First-principles data

Task: estimate the r²SCAN result for HfN<sub>6</sub>Sr<sub>7</sub> (Pbcn, no. 60).
Answer: volume 20.1 Å³ per atom

Q: What does r²SCAN give for CaFeZnP (P4/nmm)?
A: The nearest neighbours (Fe–P) is 2.29 Å, the nearest neighbours (Zn–Zn) is 2.63 Å and the nearest neighbours (Ca–P) is 2.96 Å.

Task: estimate the r²SCAN result for Ge<sub>2</sub>LaPt<sub>3</sub> (C2/m, no. 12).
Answer: electrons per atom (filled shells, Ge 4s) 1.4, band centre from the Fermi level (filled shells, Ge 4s) -9.42 eV, electrons per atom (filled shells, Ge 4p) 2.8 and band centre from the Fermi level (filled shells, Ge 4p) -4.12 eV

Task: estimate the r²SCAN result for As<sub>2</sub>CaCuSr (Cmc2<sub>1</sub>, no. 36).
Answer: mean Bader charge (Sr) 1.42 e, mean Bader charge (Ca) 1.39 e, mean Bader charge (Cu) 0.04 e and mean Bader charge (As) -1.42 e